First-principles data

1. alpha-cristobalite SiO2(101) with a surface Cl concentration of 4.9 atoms nm⁻², reaction Cl* + aniline → NHPh* + HCl, at a gas pressure of 10 Pa, in a 1.63 nm² simulation cell: transition-state theory on ωB97M-V//r2SCAN+rVV10 (remark: r2SCAN+rVV10 missed its lab check on sticking probabilities) Arrhenius activation energy of the reaction from the adsorbed state (250 °C) 1.03 eV, log10 of the rate constant of the reaction from the adsorbed state in s⁻¹ (250 °C) 0.9, log10 of the reverse rate constant in s⁻¹ (250 °C) 2.4, log10 of the reaction probability per collision (250 °C) -11.9